With the RPA on a second structure type (on r²SCAN's orbitals), we obtain for rhombohedral HgAuTe2 in R-3m (type: chalcopyrite) a relative energy of the chalcopyrite form by the RPA of 30 meV per atom and an absolute RPA energy difference from the chalcopyrite form of 30 meV per atom.